formula & symmetry & case & functional & surface energy [J/m²] \\
\hline
WRu3 & P63/mmc & (10-11) surface, top layer WRu, then 2 Ru & r2SCAN & 3.15 \\